Computed values

mixed NH2/NH3-terminated AlN(0001), 3:1 NH2:NH3 over the top Al atoms, recoil ejection of NH2 from the surface, single trajectory, recoil energy 5.31 eV, whole NH2 group kicked along the outward surface normal, 1 N–Al bond to the surface, group's N atom 0.57 Å below the topmost atom, 1.00 nm² cell, 0 K by r²SCAN molecular dynamics → largest substrate-atom displacement u_max at the instant the emitted NH2 gets clear 0.53 Å
clean Ru(0001) surface after addition of 4.0 Cl/nm², recoil ejection of RuCl from the surface, kick along the outward normal to the group fragment of 1 Ru and 1 Cl as a whole with ligands that it shared with its neighbours, which has 9 Ru-Ru and 2 Cl-Ru bonds to the surface and whose Ru lies 1.95 Å below the highest atom, 0.76 nm² cell at 0 K, one trajectory after a recoil of 9.425 eV by r²SCAN molecular dynamics → largest displacement in the slab (as the fragment of 1 Ru and 1 Cl comes clear) 0.17 Å